Calculated properties

HSE06 gives polar orthorhombic (Pca21) HfO2 with Al on 6.25% of the cation sites and V on 6.25% of the cation sites (stress-free, one quasi-random Hf28Al2V2O64 cell, single domain, axis 1 the long one and 3 along the polarization as counted from fluorite) (remark: not checked against measurements; the polar phase is strongly distorted) a piezoelectric strain coefficient d33,f of a laterally clamped film, along c of -9.12 pm/V.

r2SCAN+rVV10 predicts that gadolinium-doped wurtzite GaN (16.7% of cation sites) ((0001)-oriented film at -1% biaxial strain, single Ga<sub>40</sub>Gd<sub>8</sub>N<sub>48</sub> special quasirandom structure, monodomain) (remark: this method missed its lab check) has a d<sub>33</sub>,f along the film normal of 3.24 pm/V.

r2SCAN+rVV10 predicts that wurtzite ZnO ((0001) film at 0% biaxial strain, single domain) (remark: not checked against measurements; may be wrong, to judge by measurements) has a d<sub>33</sub>,f along the film normal of 5.95 pm/V.

r2SCAN gives Zn and Hf co-doped wurtzite AlN (16.7% and 16.7% of cation sites, respectively) ((0001)-oriented film at +1% biaxial strain, single Al<sub>32</sub>Zn<sub>8</sub>Hf<sub>8</sub>N<sub>48</sub> special quasirandom structure, monodomain) (remark: the same calculation in r2SCAN+rVV10 missed its lab check) a d<sub>33</sub>,f along the film normal of 9.56 pm/V.

LDA predicts that HfO<sub>2</sub>:Er (Pca2₁, 6.25% cation-site substitution, 1.56% of O sites vacant for charge balance) (single-domain (001) epitaxial film at 0% in-plane biaxial strain, single Hf<sub>30</sub>Er<sub>2</sub>O<sub>63</sub> SQS, 1 ∥ long axis, 3 ∥ polarization defined relative to the fluorite phase) (remark: not checked against measurements) has a d<sub>33</sub>,f along the film normal of -3.54 pm/V.

LDA gives wurtzite Al0.67Sc0.33N with Ga on 8.33% of the cation sites ((0001) film at 0% biaxial strain, one quasi-random Al28Sc16Ga4N48 cell, single domain) (remark: the same calculation in r2SCAN+rVV10 missed its lab check) a d<sub>33</sub>,f along the film normal of 14.43 pm/V.

LDA gives wurtzite Al0.75Sc0.25N with B on 8.33% of the cation sites ((0001) film at -2% biaxial strain, one quasi-random Al32Sc12B4N48 cell, single domain) (remark: the same calculation in r2SCAN+rVV10 missed its lab check) a d<sub>33</sub>,f along the film normal of 7.13 pm/V.

r2SCAN predicts that HfO<sub>2</sub>:In (Pca2₁, 6.25% cation-site substitution, 1.56% of O sites vacant for charge balance) (single-domain (001) epitaxial film at -2% in-plane biaxial strain, single Hf<sub>30</sub>In<sub>2</sub>O<sub>63</sub> SQS, 1 ∥ long axis, 3 ∥ polarization defined relative to the fluorite phase) (remark: not checked against measurements) has a d<sub>33</sub>,f along the film normal of -1.17 pm/V.

r2SCAN+rVV10 gives polar orthorhombic (Pca21) Hf0.5Zr0.5O2 with Gd on 6.25% of the cation sites and compensating vacancies on 1.56% of the O sites ((111) film at -1% biaxial strain, one quasi-random Hf15Zr15Gd2O63 cell, single domain, axis 1 the long one and 3 along the polarization as counted from fluorite) (remark: not checked against measurements) a d<sub>33</sub>,f along the film normal of -3.04 pm/V.

r2SCAN gives polar orthorhombic (Pca21) Hf0.5Zr0.5O2 with Ba on 3.12% of the cation sites and compensating vacancies on 1.56% of the O sites ((111) film at -1% biaxial strain, one quasi-random Zr16Hf15BaO63 cell, single domain, axis 1 the long one and 3 along the polarization as counted from fluorite) (remark: not checked against measurements) a d<sub>33</sub>,f along the film normal of -3.47 pm/V.

r2SCAN+rVV10 gives ZrO<sub>2</sub>:Lu (Pca2₁, 6.25% cation-site substitution, 1.56% of O sites vacant for charge balance) (single-domain (111) epitaxial film at -2% in-plane biaxial strain, single Zr<sub>30</sub>Lu<sub>2</sub>O<sub>63</sub> SQS, 1 ∥ long axis, 3 ∥ polarization defined relative to the fluorite phase) (remark: not checked against measurements) a d<sub>33</sub>,f along the film normal of -3.40 pm/V.

r2SCAN+rVV10 predicts that magnesium-doped wurtzite ZnO (33.3% of cation sites) ((0001)-oriented film at +1% biaxial strain, single Zn<sub>32</sub>Mg<sub>16</sub>O<sub>48</sub> special quasirandom structure, monodomain) (remark: this method missed its lab check) has a d<sub>33</sub>,f along the film normal of 9.47 pm/V.

r2SCAN predicts that polar orthorhombic (Pca21) ZrO2 with In on 6.25% of the cation sites and compensating vacancies on 1.56% of the O sites ((111) film at +2% biaxial strain, one quasi-random Zr30In2O63 cell, single domain, axis 1 the long one and 3 along the polarization as counted from fluorite) (remark: not checked against measurements) has a d<sub>33</sub>,f along the film normal of 0.27 pm/V.

LDA predicts that wurtzite AlN with Gd on 8.33% of the cation sites ((0001) film at +3% biaxial strain, one quasi-random Al44Gd4N48 cell, single domain) (remark: the same calculation in r2SCAN+rVV10 missed its lab check) has a d<sub>33</sub>,f along the film normal of 10.12 pm/V.

r2SCAN predicts that ZrO<sub>2</sub>:Er (Pca2₁, 6.25% cation-site substitution, 1.56% of O sites vacant for charge balance) (single-domain (001) epitaxial film at -2% in-plane biaxial strain, single Zr<sub>30</sub>Er<sub>2</sub>O<sub>63</sub> SQS, 1 ∥ long axis, 3 ∥ polarization defined relative to the fluorite phase) (remark: not checked against measurements; functionals disagree widely) has a d<sub>33</sub>,f along the film normal of -1.62 pm/V.

PBEsol gives wurtzite AlN with Zn on 16.7% of the cation sites and Ti on 16.7% of the cation sites ((0001) film at 0% biaxial strain, one quasi-random Al32Zn8Ti8N48 cell, single domain) (remark: the same calculation in r2SCAN+rVV10 missed its lab check) a d<sub>33</sub>,f along the film normal of 6.21 pm/V.

r2SCAN predicts that scandium-doped wurtzite GaN (50% of cation sites) ((0001)-oriented film at -1% biaxial strain, single Ga<sub>24</sub>Sc<sub>24</sub>N<sub>48</sub> special quasirandom structure, monodomain) (remark: the same calculation in r2SCAN+rVV10 missed its lab check) has a d<sub>33</sub>,f along the film normal of 11.20 pm/V.

PBEsol predicts that yttrium-doped wurtzite Al<sub>0.67</sub>Sc<sub>0.33</sub>N (8.33% of cation sites) ((0001)-oriented film at +1% biaxial strain, single Al<sub>28</sub>Sc<sub>16</sub>Y<sub>4</sub>N<sub>48</sub> special quasirandom structure, monodomain) (remark: the same calculation in r2SCAN+rVV10 missed its lab check) has a d<sub>33</sub>,f along the film normal of 21.17 pm/V.

r2SCAN gives polar Pca2₁ orthorhombic HfO<sub>2</sub> ((011) layer strained biaxially by +2%, no domain walls, long axis as 1 and polarization direction as 3, fluorite taken as the nonpolar reference) (remark: not checked against measurements) a d<sub>33</sub>,f along the film normal of -2.67 pm/V.

PBEsol gives lanthanum-doped wurtzite Al<sub>0.67</sub>Sc<sub>0.33</sub>N (16.7% of cation sites) ((0001)-oriented film at -3% biaxial strain, single Al<sub>24</sub>Sc<sub>16</sub>La<sub>8</sub>N<sub>48</sub> special quasirandom structure, monodomain) (remark: the same calculation in r2SCAN+rVV10 missed its lab check) a d<sub>33</sub>,f along the film normal of 8.20 pm/V.

PBEsol gives Pca2₁ ZrO<sub>2</sub> with 6.25% Ge on the cation sites (single-domain (111) epitaxial film at +2% in-plane biaxial strain, single Zr<sub>30</sub>Ge<sub>2</sub>O<sub>64</sub> SQS, 1 ∥ long axis, 3 ∥ polarization defined relative to the fluorite phase) (remark: not checked against measurements) a d<sub>33</sub>,f along the film normal of 2.22 pm/V.

r2SCAN gives lanthanum-doped wurtzite GaN (33.3% of cation sites) ((0001)-oriented film at +1% biaxial strain, single Ga<sub>32</sub>La<sub>16</sub>N<sub>48</sub> special quasirandom structure, monodomain) (remark: the same calculation in r2SCAN+rVV10 missed its lab check) a d<sub>33</sub>,f along the film normal of 5.26 pm/V.

r2SCAN+rVV10 predicts that polar orthorhombic (Pca21) Hf0.5Zr0.5O2 with Ge on 6.25% of the cation sites ((001) film at -1% biaxial strain, one quasi-random Hf15Zr15Ge2O64 cell, single domain, axis 1 the long one and 3 along the polarization as counted from fluorite) (remark: not checked against measurements) has a d<sub>33</sub>,f along the film normal of -3.62 pm/V.

PBEsol gives polar o-phase (Pca21) Hf<sub>0.5</sub>Zr<sub>0.5</sub>O<sub>2</sub> containing uncompensated O vacancies at a site concentration of 1.56% (single-domain (001) epitaxial film at -2% in-plane biaxial strain, single Hf<sub>16</sub>Zr<sub>16</sub>O<sub>63</sub> SQS, 1 ∥ long axis, 3 ∥ polarization defined relative to the fluorite phase) (remark: not checked against measurements) a d<sub>33</sub>,f along the film normal of -2.60 pm/V.